Simulation summary

crystal; space group; case; method; result
Ru5Ni; P-3m1; -; WC; E_f 0.05 eV per atom
diamond cubic elemental tin; -; +0.5% biaxial strain in the (001) plane; GFN1-xTB (tight binding); "strain energy E_s 0.343 meV atom⁻¹; average in-plane stress (tensile positive) 0.292 GPa"
L12-ordered Au3Cu; -; -1% uniaxial strain along [001]; EAM (force field); frequency of the lowest Γ-point optical mode (negative values denote imaginary frequencies) 82.43 cm⁻¹
MnFeP2S6; -; 2D sheet; optB86b-vdW; "near-Fermi-level density of states (DOS, window half-width ≈ 0.2 eV) 0.777 states/eV per atom; degree of spin polarisation around E_F 3.41 %; highest spin moment of any atom 3.864 Bohr magnetons"